Computed values

| Compound | System | Method | Result |
|---|---|---|---|
| gaseous SbMe2 | - | PBE0-D3(BJ) | Sb-C distance (centre to ligand) 2.160 Å; intrinsic atomic orbital charge on the central Sb 0.46 e; Bader charge on the central Sb 0.70 e |
| gaseous SbMe2I | - | PBE0-D3(BJ) | Sb-C distance (centre to ligand) 2.150 Å; Sb-I distance (centre to ligand) 2.735 Å; intrinsic atomic orbital charge on the central Sb 0.72 e; Bader charge on the central Sb 1.07 e |
| gaseous Sb(CF3)⁺ | doublet, cation of: (trifluoromethyl)antimony | ωB97X-D3(BJ) | Sb-C distance 2.150 Å |
| gaseous Sb(CF3)3⁺ | doublet, cation of: tris(trifluoromethyl)antimony | ωB97X-D3(BJ) | Sb-C distance (center to ligand) 2.228 Å; smallest C-Sb-C angle 104 degrees; largest C-Sb-C angle 105 degrees |
| gaseous Sb(iPr)Cl2⁻ | doublet, anion of: dichloro(isopropyl)antimony | ωB97X-D3(BJ) | Sb-C distance (center to ligand) 2.173 Å; shortest Sb-Cl distance (center to ligand) 2.612 Å; longest Sb-Cl distance (center to ligand) 2.619 Å; C-Sb-Cl angle 87 degrees; Cl-Sb-Cl angle 173 degrees |
| gaseous SbMe2(SH) | - | PBE0-D3(BJ) | Sb-C distance (centre to ligand) 2.152 Å; Sb-S distance (centre to ligand) 2.434 Å; intrinsic atomic orbital charge on the central Sb 0.74 e; Bader charge on the central Sb 1.12 e |
| gaseous SbMe2⁺ | singlet, cation of: dimethylantimony | ωB97X-D3(BJ) | Sb-C distance (center to ligand) 2.098 Å; C-Sb-C angle 96 degrees |
| gaseous SbMe2(OEt) | - | PBE0-D3(BJ) | Sb-C distance (centre to ligand) 2.148 Å; Sb-O distance (centre to ligand) 1.980 Å; intrinsic atomic orbital charge on the central Sb 0.98 e; Bader charge on the central Sb 1.35 e |